First-principles data

crystal, symmetry, system, functional, remark, result
the gas-phase dissociative ionization e⁻ + AlMe(NMe3) → AlMe⁺ + NMe3 + 2 e⁻, -, -, CCSD(T)//ωB97X-D3(BJ), not checked against measurements, thermochemical threshold energy at 0 K 8.44 eV
(dimethylamino)trimethylsilane adsorbed on clean Co(0001), -, molecularly adsorbed at 1.19 per nm², r2SCAN+rVV10, -, shortest bond from adsorbate N to surface Co 2.24 Å; largest change in Si-N bond length on adsorption 0.080 Å; largest change in C-N bond length on adsorption 0.032 Å; largest change in Si-C bond length on adsorption -0.011 Å
the reaction Al(C2H5)* → Al* + C2H5* on Al-terminated γ-TiAl(110), -, -, harmonic transition-state theory on optB88-vdW//rev-vdW-DF2, the same calculation in rev-vdW-DF2 missed its lab check on barriers, "log10 of the forward rate constant in s⁻¹ (200 °C) 0.3; log10 of the forward rate constant in s⁻¹ (300 °C) 2.4; log10 of the forward rate constant in s⁻¹ (400 °C) 3.9; log10 of the backward rate constant in s⁻¹ (300 °C, per site at unit coverages) 11.1"
the reaction CH2CH(CH2)O* → CH2CHCH2* + O* on Mo(321), -, -, rev-vdW-DF2, not checked against measurements, reaction energy (each species adsorbed separately) -1.63 eV
GaAs, F-43m, "Mn on Ga's site at the Ga core of the 90° Shockley partial, Burgers vector 1/6⟨112⟩, line along ⟨110⟩, glide plane (111), core structure: glide set, with the double-period reconstruction, one defect per 16.0 Å of line", HSE06 on r2SCAN geometries, "the same calculation in r2SCAN missed its lab check in Si; includes the potential of a charged line, which depends on the cell", "binding energy to the dislocation (positive if they attract, Fermi level 0.45 eV above the valence band) 0.75 eV; binding energy to the dislocation (positive if they attract, Fermi level 1.19 eV above the valence band) 0.19 eV"
gas-phase bond cleavage in TiI₄⁻ yielding TiI₃ + I⁻, -, -, ωB97M-V//ωB97X-D3(BJ), "not checked against measurements; unsure, as CCSD(T) disagrees", dissociation energy at 0 K 2.64 eV
"single Cu adatom on bare α-quartz SiO2(0001), closed by siloxane bridges", -, -, r2SCAN+rVV10, this method missed its lab check on barriers, hopping diffusion barrier in the easiest direction 0.092 eV; hopping diffusion barrier in the second easiest direction 0.095 eV
hydroxylated m-HfO₂(1̄11) with 2.3 terminal OH and 2.3 μ-OH per nm², -, "etch step *Hf + *OH + HCl(g) → *Hf-Cl + H2O(g) (HCl turning OH into H2O), in-plane supercell area: 1.31 nm2", r2SCAN+rVV10, -, zero-point correction to the activation barrier (from the adsorbed state) -0.06 eV; zero-point correction to the transition-state energy (relative to the separated reactants) 0.01 eV; zero-point correction to the adsorption energy before reaction 0.06 eV
"BCl₃ adsorption on OH- and H-covered Si(100)-2×1, one OH and one H per dimer, all OH on the same side of the row", -, "coverage 0.85 per nm², reacted: split into BOHCl2 (with OH from the surface, unbound) and Cl (on Si), 1 B-Cl bond opened", r2SCAN+rVV10, not checked against measurements; other products may be lower, reactive adsorption energy from the gas (negative if exothermic) -1.30 eV
formation of Al(SiF₂CH₃)(CH₃)₂ from Al(CH₃)₃ and SiF₂ via gas-phase insertion, -, -, r2SCAN-D4//ωB97X-D3(BJ), -, reaction enthalpy at 298 K -149.2 kJ/mol
NbOI₂-type NbOBr₂ monolayer, -, relaxed from an initially polar configuration at a biaxial strain of +4%, DFT (PBEsol), not checked against measurements, valence band maximum relative to the vacuum above -5.525 eV; conduction band minimum relative to the vacuum above -4.516 eV
wurtzite GaN, -, "Tiᵢ, charge +2, spin 1, about C3v symmetry, nucleus: Ti with 6 N at 2.12 to 2.34 Å and 6 Ga at 2.34 to 2.65 Å, part of the defect and with the most spin", PBEsol on HSE06 geometries, "transition-metal guests' couplings missed their lab check; the orbital term is left out, and may be large", axial ⁴⁷Ti hyperfine coupling b (A∥ = a + 2b) 3.75 MHz
reaction Al(Me-amd)I* → Al(Me-amd)* + I* on Al-terminated θ-CuAl2(001), -, "Me-amd: N,N'-dimethylacetamidinate", rev-vdW-DF2, this method puts whole depositions too far uphill, reaction energy (each species adsorbed separately) 0.31 eV
wurtzite AlN with 16.7% B and 16.7% Lu on the cation sublattice, -, "zero stress, single Al₃₂B₈Lu₈N₄₈ SQS, monodomain state", DFT-LDA, not checked against measurements, "piezoelectric constant e33 2.21 C/m²; piezoelectric constant e31 -0.57 C/m²; piezoelectric constant e15 -0.26 C/m²; piezoelectric constant e31,f of a clamped film -1.53 C/m²"
TiN(100) (bare) versus OH-terminated a-SiO₂ at 4.1 per nm², -, "initial uptake of tricarbonyl(trimethylenemethane)ruthenium after the inhibitor acetylacetone (enol) (100 Pa; a full layer wherever it stays), precursor pressure of 10 Pa", transition-state theory on optB88-vdW//r2SCAN+rVV10 (no better than guessing on published processes), "r2SCAN+rVV10 missed its lab check on sticking probabilities; first steps on ideal surfaces, not a film's selectivity; one patch of a glass that a learned potential made; the reference surface relaxed to a lower form; the slab has a lower form; this approach missed its lab check on selectivity; uptake on TiN(100) may be too low", log10 of the uptake rate on TiN(100) over that on SiO2 (150 °C) -35.4
Ba1 Si1 Zn1, P6₃/mmc, relaxed using the r2SCAN functional, HSE06 + Boltzmann transport with a constant mean free path, the same calculation in r2SCAN missed its lab check; the mean Hall coefficient's sign depends on the scattering that is assumed; so anisotropic that a polycrystal's value can lie far from the mean, ordinary weak-field Hall coefficient at 295 K (negative if electron-like) (field along a) -31.4 ×10⁻¹⁰ m³/C; ordinary weak-field Hall coefficient at 295 K (negative if electron-like) (field along c) 12.8 ×10⁻¹⁰ m³/C; ordinary weak-field Hall coefficient at 295 K (negative if electron-like) (averaged over directions) -16.7 ×10⁻¹⁰ m³/C
solid Al(C7H9N)Cl3 (C7H9N has SMILES Cc1cncc(C)c1), -, "molecular crystal, space group P1̄, Z = 2 in the primitive cell, hypothetical structure based on the Ga analogue", rev-vdW-DF2, "this method missed its lab check on differences between like compounds; melting and decomposition are ignored; this method overstates metal-organics' vapor pressures, on average over tenfold; a very soft mode may overstate the entropy and pressure; this functional's sublimation energies depend on the pseudopotentials", log10 of the vapor pressure in Pa (25 °C) -3.8; log10 of the vapor pressure in Pa (100 °C) 0.3; log10 of the vapor pressure in Pa (150 °C) 2.2; log10 of the vapor pressure in Pa (200 °C) 3.7; sublimation temperature at a vapor pressure of 1 Torr 421 K
antiperovskite Ca₃TlN, -, relaxed using the r2SCAN functional, r2SCAN meta-GGA, -, ballistic conductance per area (across the (001) plane) 0.335 ×10¹⁵ S/m²; ballistic conductance per area (across the (110) plane) 0.428 ×10¹⁵ S/m²; ballistic conductance per area (across the (111) plane) 0.490 ×10¹⁵ S/m²
"one Mo atom on free-standing pristine graphene, at 6% biaxial tension", -, -, RPBE on r2SCAN+rVV10 geometries, not checked against measurements; assumes that the spin changes freely, barrier to pass through the sheet from where it lands 4.25 eV
CH₃N(CH₂)CHCN(CH₂)CH₃ adsorbed on δ-Ni₂Si(100) (b < a < c setting) with Ni termination, -, -, rev-vdW-DF2, this method missed its lab check, "formation energy (against CH4(g), NH3(g) and H2(g)) 6.33 eV"
(2×1)-reconstructed Si(100) with each dimer atom capped by a single H compared with amorphous SiO₂ bearing 4.1 OH/nm², -, "initial uptake of HfCl4 after the inhibitor trimethoxy(propyl)silane (100 Pa; a full layer wherever it stays), precursor pressure of 10 Pa", transition-state theory on HSE06-D3(BJ)//r2SCAN+rVV10 (no better than guessing on published processes), "r2SCAN+rVV10 missed its lab check on sticking probabilities; first steps on ideal surfaces, not a film's selectivity; one patch of a glass that a learned potential made; the limits are for a further step that takes 1 s or no time; the slab has a lower form; this approach missed its lab check on selectivity", lower limit of log10 of the uptake rate on H-terminated Si over that on SiO2 (150 °C) -16.5; lower limit of log10 of the uptake rate on H-terminated Si over that on SiO2 (250 °C) -14.2; lower limit of log10 of the uptake rate on H-terminated Si over that on SiO2 (350 °C) -12.5; upper limit of log10 of the uptake rate on H-terminated Si over that on SiO2 (150 °C) -10.7; upper limit of log10 of the uptake rate on H-terminated Si over that on SiO2 (250 °C) -9.5; upper limit of log10 of the uptake rate on H-terminated Si over that on SiO2 (350 °C) -8.6
substitutional Si on the Ru site at the Σ3 (111)[11̄0] symmetric tilt grain boundary of CsCl-type RuAl, -, area per solute atom of 0.62 nm², RPBE, not checked against measurements; the fracture surfaces are metastable, Rice-Wang change in the work of separation per solute atom (negative if embrittling) (solute at its most stable site on either fracture surface) -0.85 eV
orthorhombic NiSi, Pnma, "boron interstitial migration, path: the lowest for long-range travel along one line", RPBE, not checked against measurements, migration barrier 0.77 eV
"β-Si3N4(0001) with 6.0 OH and 6.0 NH per nm², carrying the product of O-H* + MoOF4 → O-MoOF3* + HF", -, "reaction MoOF3* + H2 → MoHOF2* + HF, 1.50 nm² cell", optB88-vdW//r2SCAN+rVV10, not checked against measurements; the precursor's own reaction is doubtful; the slab has a lower form, "activation barrier (from the adsorbed state) 1.61 eV; transition-state energy (relative to the separated reactants) 1.49 eV; reaction energy (from the separated reactants to the adsorbed products) 0.86 eV; reaction energy (from the separated reactants to the separated products) 1.51 eV; reaction energy (from the separated reactants to the separated products, with the surface annealed) 1.45 eV; desorption energy of the gaseous product 0.65 eV"